Calculated properties

compound	functional	remark	adsorption energy at the step's foot, from the free atom (negative if bound) [eV]
single aluminum adatom at the B-type step edge, with its triangular microfacet, on iridium (111)	r2SCAN+rVV10	this method missed its lab check on metal adatoms; the program warned about an electronic state	-5.774
isolated Mo adatom on Mg(0001) at an A step (square microfacet)	RPBE	the same calculation in r2SCAN+rVV10 missed its lab check on metal adatoms; the adatom is metastable, as it's lower once it enters or rearranges the surface	-2.318
single zinc adatom at the B-type step edge, with its triangular microfacet, on aluminum (111)	r2SCAN+rVV10	this method missed its lab check on metal adatoms	-1.529
single Al adatom at a close-packed step on vicinal Au(100)	RPBE	the same calculation in r2SCAN+rVV10 missed its lab check on metal adatoms; a lower site may have been missed	-3.826
isolated Mo adatom on Ag(111) at an A step (square microfacet)	r2SCAN+rVV10	this method missed its lab check on metal adatoms; the adatom is metastable, as it's lower once it enters or rearranges the surface	-2.626
isolated W adatom on Rh(111) at an A step (square microfacet)	RPBE	the same calculation in r2SCAN+rVV10 missed its lab check on metal adatoms; the adatom is metastable, as it's lower once it enters or rearranges the surface	-7.146
homoepitaxial Pd adatom at a close-packed step on Pd(100)	r2SCAN+rVV10	this method missed its lab check on metal adatoms; the slab's magnetism may be an artefact	-4.105